DFT results

When trigonal SeTeZn₂ [P3m1, No. 156] is calculated with HSE06 hybrid DFT, the volume per atom is 26.1 Å3/atom.